{"compound": "A-La2O3", "system": "Cu replacing La, charge -1, spin 1/2, about Cs symmetry, nucleus: La with 7 O at 2.35 to 2.77 Å, 3.31 Å from the atom with the most spin, mean of 2 alike", "method": "r2SCAN on HSE06 geometries", "remark": "hardly checked against measurements for such a metal; the isotropic part lacks core polarization", "isotropic hyperfine constant a_iso of ¹³⁹La [MHz]": -5.72, "anisotropic ¹³⁹La hyperfine coupling constant b (A∥ = a + 2b) [MHz]": 1.02}